diamond cubic Si [Fd3̄m, cubic], S–N complex (S_Si–Nᵢ), charge 0, spin 1/2, about Cs symmetry, nucleus: N with 3 Si at 1.71 to 1.77 Å, part of the defect, 5.34 Å from the atom with the most spin by PBEsol on HSE06 geometries (remark: the cell is far too small for this state) -> isotropic ¹⁴N hyperfine coupling a 0.65 MHz, axial ¹⁴N hyperfine coupling b (A∥ = a + 2b) 0.20 MHz, quadrupole coupling eQVzz/h of ¹⁴N -1.49 MHz, net spin on the atom (in its Voronoi cell) 0.004 electrons
2H-AlN, Be–Ge complex (Be_Al–Ge_Al), charge -1, spin 1/2, about Cs symmetry, nucleus: N with 1 Be at 1.79 Å, 2 Al at 1.89 Å and 1 Ge at 1.95 Å, 1.95 Å from the atom with the most spin by DFT-HSE06 (remark: this charge is never the stable one) -> isotropic ¹⁴N hyperfine coupling a 57.5 MHz, axial ¹⁴N hyperfine coupling b (A∥ = a + 2b) 6.66 MHz, quadrupole coupling eQVzz/h of ¹⁴N 1.68 MHz, field-gradient asymmetry η 0.20, net spin on the atom (in its Voronoi cell) 0.136 electrons, net s spin on the atom (in its PAW sphere) 0.019 electrons
wurtzite GaN [P6₃mc, hexagonal], F–Fe complex (F_N–Fe_Ga), charge +1, spin 2, about Cs symmetry, nucleus: N with 3 Ga at 1.91 to 1.94 Å and 1 Fe at 1.95 Å, 1.95 Å from the atom with the most spin by r2SCAN on HSE06 geometries (remark: in a test radical the isotropic part was over 25% off the all-electron value) -> isotropic ¹⁴N hyperfine coupling a 3.51 MHz, axial ¹⁴N hyperfine coupling b (A∥ = a + 2b) 0.63 MHz
ordered Hf₀.₅Zr₀.₅O₂ [Pc, monoclinic], Mg–N complex (Mg_Hf–N_O), polar orthorhombic phase, Hf and Zr in alternate (001) planes, charge +2, spin 1/2, on the O site with 2 Hf and 1 Zr at a mean 2.11 Å, about C1 symmetry, nucleus: N with 2 O at 1.34 to 1.36 Å, 1 Mg at 2.30 Å and 1 Hf at 2.31 Å, part of the defect and with the most spin by PBEsol on HSE06 geometries -> isotropic ¹⁴N hyperfine coupling a 19.2 MHz, axial ¹⁴N hyperfine coupling b (A∥ = a + 2b) 31.8 MHz, quadrupole coupling eQVzz/h of ¹⁴N 4.57 MHz, net spin on the atom (in its Voronoi cell) 0.530 electrons
β-Si3N4 [P63/m], Mg on Si's site next to P on Si's site, charge 0, spin 1/2, about C1 symmetry, nucleus: N with 3 Si at 1.74 to 1.77 Å, 2.81 Å from the atom with the most spin by r2SCAN on HSE06 geometries (remark: in a test radical the isotropic part was over 25% off the all-electron value) -> isotropic ¹⁴N hyperfine coupling a 9.61 MHz, axial ¹⁴N hyperfine coupling b (A∥ = a + 2b) 6.60 MHz
hexagonal BN, C–Mg complex (C_N–Mg_B), at the measured lattice, charge +1, spin 1/2, about Cs symmetry, nucleus: N with 2 B at 1.44 Å and 1 Mg at 2.01 Å, with the most spin, mean of 2 alike by DFT-HSE06 -> isotropic ¹⁴N hyperfine coupling a 51.0 MHz, axial ¹⁴N hyperfine coupling b (A∥ = a + 2b) 24.6 MHz, quadrupole coupling eQVzz/h of ¹⁴N 2.63 MHz, field-gradient asymmetry η 0.45, net spin on the atom (in its Voronoi cell) 0.477 electrons, net s spin on the atom (in its PAW sphere) 0.024 electrons
sinoite (Si₂N₂O), Al–O complex (Al_Si–O_N), charge -1, spin 1/2, about C1 symmetry, nucleus: N with 3 Si at 1.73 to 1.74 Å, 2.73 Å from the atom with the most spin by PBEsol on HSE06 geometries (remark: this charge is never the stable one) -> isotropic ¹⁴N hyperfine coupling a 7.54 MHz, axial ¹⁴N hyperfine coupling b (A∥ = a + 2b) 2.19 MHz, quadrupole coupling eQVzz/h of ¹⁴N -1.93 MHz, net spin on the atom (in its Voronoi cell) 0.054 electrons